Calculated properties

the calcium ruthenium oxide Ca2Ru2O7 (#46) was studied in r²SCAN and HSE06, where its peak electromechanical coupling k² of the shear thickness mode equals 0.4 %, its maximum clamped-film piezoelectric constant e31,f equals 0.21 C/m² and its maximum piezoelectric energy-harvesting figure of merit (FOM) equals 0.16 GPa. Bi2O5S (#1) was studied in r²SCAN, where its peak electromechanical coupling k² of the shear thickness mode equals 25.7 %, its maximum clamped-film piezoelectric constant e31,f equals 1.67 C/m² and its maximum piezoelectric energy-harvesting figure of merit (FOM) equals 8.8 GPa. Within r²SCAN, ordered In0.5Ga0.5N (#122) is found to have a peak electromechanical coupling k² of the shear thickness mode of 2.4 %, a maximum clamped-film piezoelectric constant e31,f of 0.59 C/m² and a maximum piezoelectric energy-harvesting figure of merit (FOM) of 3.2 GPa. InTe (P-6m2) was studied in r²SCAN+rVV10 and r²SCAN, where its peak electromechanical coupling k² of the shear thickness mode equals 0.0 %, its maximum clamped-film piezoelectric constant e31,f equals 0.01 C/m² and its maximum piezoelectric energy-harvesting figure of merit (FOM) equals 0 GPa. the titanium manganese iridium silicide TiMnIrSi (#216) was studied in r²SCAN, where its peak electromechanical coupling k² of the shear thickness mode equals 0.8 %, its maximum clamped-film piezoelectric constant e31,f equals 0.79 C/m² and its maximum piezoelectric energy-harvesting figure of merit (FOM) equals 1.4 GPa. Within r²SCAN, ordered BeSe0.5S0.5 (#122) is found to have a peak electromechanical coupling k² of the shear thickness mode of 1.3 %, a maximum clamped-film piezoelectric constant e31,f of 0.25 C/m² and a maximum piezoelectric energy-harvesting figure of merit (FOM) of 1.0 GPa. the silver magnesium aluminum telluride AgMg2AlTe4 (#121) was studied in r²SCAN+rVV10 and r²SCAN, where its peak electromechanical coupling k² of the shear thickness mode equals 1.4 %, its maximum clamped-film piezoelectric constant e31,f equals 0.15 C/m² and its maximum piezoelectric energy-harvesting figure of merit (FOM) equals 0.3 GPa. AgAlSiSe4 (I-4) was studied in r²SCAN+rVV10 and r²SCAN, where its peak electromechanical coupling k² of the shear thickness mode equals 1.7 %, its maximum clamped-film piezoelectric constant e31,f equals 0.20 C/m² and its maximum piezoelectric energy-harvesting figure of merit (FOM) equals 0.55 GPa. AgGaSnSe4 (I-4) was studied in r²SCAN+rVV10 and r²SCAN, where its peak electromechanical coupling k² of the shear thickness mode equals 1.8 %, its maximum clamped-film piezoelectric constant e31,f equals 0.22 C/m² and its maximum piezoelectric energy-harvesting figure of merit (FOM) equals 0.5 GPa. the barium palladium tungsten oxide BaPdWO6 (#149) was studied in r²SCAN, where its peak electromechanical coupling k² of the shear thickness mode equals 2.0 %, its maximum clamped-film piezoelectric constant e31,f equals 0.52 C/m² and its maximum piezoelectric energy-harvesting figure of merit (FOM) equals 1.8 GPa. Within r²SCAN, ordered BeTe0.5Se0.5 (#115) is found to have a peak electromechanical coupling k² of the shear thickness mode of 1.9 %, a maximum clamped-film piezoelectric constant e31,f of 0.29 C/m² and a maximum piezoelectric energy-harvesting figure of merit (FOM) of 1.1 GPa. Within r²SCAN, KBrO3 (#160) is found to have a peak electromechanical coupling k² of the shear thickness mode of 15.0 %, a maximum clamped-film piezoelectric constant e31,f of 0.27 C/m² and a maximum piezoelectric energy-harvesting figure of merit (FOM) of 0.93 GPa. Within r²SCAN and HSE06, Y3MnAlS7 (P63) is found to have a peak electromechanical coupling k² of the shear thickness mode of 3.3 %, a maximum clamped-film piezoelectric constant e31,f of 0.43 C/m² and a maximum piezoelectric energy-harvesting figure of merit (FOM) of 1.3 GPa. Within r²SCAN, orthorhombic Mo2ZrO8 is found to have a peak electromechanical coupling k² of the shear thickness mode of 3.7 %, a maximum clamped-film piezoelectric constant e31,f of 0.30 C/m² and a maximum piezoelectric energy-harvesting figure of merit (FOM) of 0.8 GPa. Ge4Se9 (Pca21) was studied in r²SCAN+rVV10 and r²SCAN, where its peak electromechanical coupling k² of the shear thickness mode equals 0.5 %, its maximum clamped-film piezoelectric constant e31,f equals 0.04 C/m² and its maximum piezoelectric energy-harvesting figure of merit (FOM) equals 0.02 GPa. Ba3GeO5 (#215) was studied in r²SCAN, where its peak electromechanical coupling k² of the shear thickness mode equals 16.5 %, its maximum clamped-film piezoelectric constant e31,f equals 1.06 C/m² and its maximum piezoelectric energy-harvesting figure of merit (FOM) equals 7.4 GPa. Within r²SCAN+U and HSE06, the manganese indium tantalum oxide MnInTaO6 (#102) is found to have a peak electromechanical coupling k² of the shear thickness mode of 0.6 %, a maximum clamped-film piezoelectric constant e31,f of 0.38 C/m² and a maximum piezoelectric energy-harvesting figure of merit (FOM) of 0.76 GPa. MnFeP2O8 (#31) was studied in r²SCAN+U and HSE06, where its peak electromechanical coupling k² of the shear thickness mode equals 1.0 %, its maximum clamped-film piezoelectric constant e31,f equals 0.77 C/m² and its maximum piezoelectric energy-harvesting figure of merit (FOM) equals 8.0 GPa. Within r²SCAN+U and HSE06, the titanium vanadium oxide Ti2VO4 (#43) is found to have a peak electromechanical coupling k² of the shear thickness mode of 0.1 %, a maximum clamped-film piezoelectric constant e31,f of 0.07 C/m² and a maximum piezoelectric energy-harvesting figure of merit (FOM) of 0.03 GPa. Within r²SCAN+rVV10 and r²SCAN, HgCd2Te2Se (Cmc21) is found to have a peak electromechanical coupling k² of the shear thickness mode of 1.6 %, a maximum clamped-film piezoelectric constant e31,f of 0.32 C/m² and a maximum piezoelectric energy-harvesting figure of merit (FOM) of 0.8 GPa. La2O4 (#38) was studied in r²SCAN, where its peak electromechanical coupling k² of the shear thickness mode equals 6.3 %, its maximum clamped-film piezoelectric constant e31,f equals 0.55 C/m² and its maximum piezoelectric energy-harvesting figure of merit (FOM) equals 1.9 GPa. Within r²SCAN, KLiBeF4 (P63) is found to have a peak electromechanical coupling k² of the shear thickness mode of 1.2 %, a maximum clamped-film piezoelectric constant e31,f of 0.13 C/m² and a maximum piezoelectric energy-harvesting figure of merit (FOM) of 0.41 GPa. Fe2OF3 (#38) was studied in r²SCAN+U and HSE06, where its peak electromechanical coupling k² of the shear thickness mode equals 10.8 %, its maximum clamped-film piezoelectric constant e31,f equals 1.17 C/m² and its maximum piezoelectric energy-harvesting figure of merit (FOM) equals 10.2 GPa. Within r²SCAN, Cu4ZrSe4 (I-42m) is found to have a peak electromechanical coupling k² of the shear thickness mode of 0.1 %, a maximum clamped-film piezoelectric constant e31,f of 0.10 C/m² and a maximum piezoelectric energy-harvesting figure of merit (FOM) of 0.11 GPa.